crystal & system & method & remark & result \\
\hline
bare β-Si3N4(0001) & Si atom (bonded to 3 Cl and Si, and to N of the surface; one of 2 alike) of intact adsorbed Si2Cl6, coverage 0.67 per nm² & r2SCAN ΔSCF on r2SCAN+rVV10 geometries & its lab check passed, but had no case like this; the surface is metastable, as it has a lower form; partly dissociated, with a bond stretched by over 18%; at best metastable, as a reacted form is lower & Si 2p3/2 binding energy (referenced to the vacuum level of the adsorbate-free surface, calibrated to one measured line) 107.72 eV; Si 2p3/2 binding energy shift relative to the substrate peak 0.91 eV; initial-state contribution to the Si 2p3/2 core-level shift relative to the substrate peak 1.35 eV; relaxation contribution to the Si 2p3/2 chemical shift with respect to the substrate peak -0.44 eV \\
Sn6 supported on 4H-SiC(0001) with one H bonded to every surface Si atom & lowest in energy among the heaped or upright isomers & r2SCAN+rVV10 & - & d$_{min}$(Sn-Sn) in the cluster 2.86 Å; shortest bond length to surface H 2.93 Å; Bader charge transfer from the cluster to the support (positive when the cluster loses electrons) 0.04 e; m$_s$ of the cluster (Hirshfeld, net) 0.0 μ_B; energy to detach the cluster from the support with its shape held frozen (positive if bound) 0.45 eV \\